Calculated properties

Within r²SCAN, Hf12Ta2Sn (R-3) is found to have a crystal density of 13.40 g/cm3, a cohesive energy per atom of 6.32 eV atom⁻¹ and a density of states at the Fermi level of 1.049 per eV per atom.